Simulation summary

At the DFT (PBE) level, cubic WS2 (tungsten disulfide) (Pa-3) (remark: doubtful: it includes the strain energy of another functional's geometry) shows an energy relative to the trigonal prismatic (2H) structure of 681.6 meV/atom.
At the DFT (r2SCAN) level, 1T-WTe2 (P-3m1) (remark: doubtful: it includes the strain energy of another functional's geometry) shows an energy relative to the trigonal prismatic (2H) structure of 209.0 meV/atom.
According to DFT (r2SCAN), cubic TaS2 (tantalum disulfide) (Pa-3) (remark: doubtful: it includes the strain energy of another functional's geometry) has an energy relative to the trigonal prismatic (2H) structure of 422.2 meV/atom.
At the SevenNet-l3i5 (machine-learned potential) level, cubic ReTe2 (rhenium ditelluride) (Pa-3) (remark: doubtful: it includes the strain energy of another functional's geometry) shows an energy relative to the trigonal prismatic (2H) structure of -22.35 meV/atom.